A neutral V_Ba center (site 1 of 2) in BaMoO3 [P63/mmc, #194] (40-atom cell) was studied in GGA-PBEsol, where its mean density of states in a window of roughly ±0.4 eV centred on EF equals 0.376 states/eV per atom. Within HSE, the (010) facet of Ag2NiGaF8 [Cmmm, #65] (3.7 Å film) is found to have an ionisation energy of 8.1 eV. Within GGA-PBEsol, MnPdTe4 [C2/m] is found to have a heat of formation of -0.3 eV atom⁻¹. The (110) facet of Mg3Sc4Cu [P4/mmm, #123] (11.5 Å film) was studied in r²SCAN, where its mean density of states in a window of roughly ±0.2 eV centred on EF equals 1.163 states/eV per atom.